First-principles data

compound, space group, case, functional, result, experiment
stishovite (silicon(IV) oxide), No. 136, "(1 1 0)-oriented surface, slab thickness = 14.8 Å", PBE, VBM depth below vacuum 7.76 eV, SiO2 (amorphous): ionisation energy = 9.4 eV
AuCu3-type LuGa3, -, "(1 1 1)-oriented surface, slab thickness = 12.2 Å", PBEsol, DOS within ~0.2 eV of EF 0.405 states/eV per atom, -
vacancy-ordered double perovskite rubidium hexachlorotellurate(IV), -, -, SevenNet-l3i5 (machine-learned potential), E_f -1.33 eV/atom, "formation enthalpy = -1237 kJ/mol (single crystal, 298 K)"
Al1 Ba1 Si1, No. 187, "Sr replacing Ba, site fraction 1/8", r2SCAN, a 4.296 Å; c lattice constant 5.162 Å; average distance from the dopant site to its 12 nearest neighbors 3.547 Å; ΔV_atom/V_atom -1.242 %, -